First-principles data

crystal & space group & case & lab value & theory & remark & surface energy [J/m2] \\
\hline
(11$\bar{2}$0)-oriented MgS$_{3}$Zn$_{2}$ surface & #160 & 7.7 Å thick & - & r²SCAN+rVV10 & doubtful: it includes the strain energy of another functional's geometry & 0.6 \\
zinc-blende InSb & F-43m & (110) surface, 11.6 Å film & - & PET-MAD-S 1.6 (machine-learned potential) & - & 0.5 \\
(110)-oriented AlGaN$_{2}$ surface & #123 & 6.2 Å thick & - & PBEsol & - & 1.2 \\
(110)-oriented N$_{2}$ScY surface & #123 & 9.5 Å thick & - & PBE & - & 0.9 \\
(100)-oriented orthorhombic NiSiTi surface & #62 & 12.3 Å thick & - & PET-OMat-S (machine-learned potential) & - & 2.5 \\
(001)-oriented rutile-type Br$_{2}$Ca surface & - & 11.0 Å thick & - & PBEsol & - & 0.4 \\
(110)-oriented Co$_{2}$IrNi surface & #47 & 4.2 Å thick & - & revPBE & not the ground state; doubtful: it includes the strain energy of another functional's geometry & 1.8 \\
monoclinic CoGe & C2/m & (100) surface, 11.6 Å film & - & PET-OMat-S (machine-learned potential) & - & 1.7 \\
CoNiGe2Si2 & R-3m & (11-20) surface, 7.7 Å film & - & PBE & doubtful: it includes the strain energy of another functional's geometry & 1.1 \\
(100)-oriented AlAs$_{5}$Ga$_{4}$ surface & #82 & 13.5 Å thick & - & PBEsol & - & 1.0 \\
(311)-oriented V surface & #229 & 5.0 Å thick & V (bcc, Im-3m): mean surface energy 2.5 J/m² & PBE & - & 2.8 \\
(11$\bar{2}$0)-oriented BrClTl$_{2}$ surface & #166 & 9.1 Å thick & - & PET-MAD-S 1.6 (machine-learned potential) & - & 0.1 \\